{"formula": "double perovskite strontium aluminum tantalate", "case": "In-for-Sr substitution (In_Sr), 12.5% In doping", "xc": "hybrid DFT (HSE06)", "calculated largest gap near E_F [eV]": 2.266, "calculated E_gap (HOMO-LUMO) [eV]": 1.165, "net spin magnetic moment per cell [Bohr magnetons]": 1, "maximum site-projected spin moment [Bohr magnetons]": 0.491}
{"formula": "ordered Mg0.125Cd0.75Zn0.125Se", "sg": "P-42m, No. 111", "case": "neutral missing Cd atom (v_Cd) (site 2 of 3), 32-atom host supercell", "xc": "r²SCAN+D4", "remark": "doubtful: the moment doesn't fit the electron count, so bands are partly filled on this k-mesh", "calculated largest gap near E_F [eV]": 1.334, "calculated E_gap (HOMO-LUMO) [eV]": 0.000}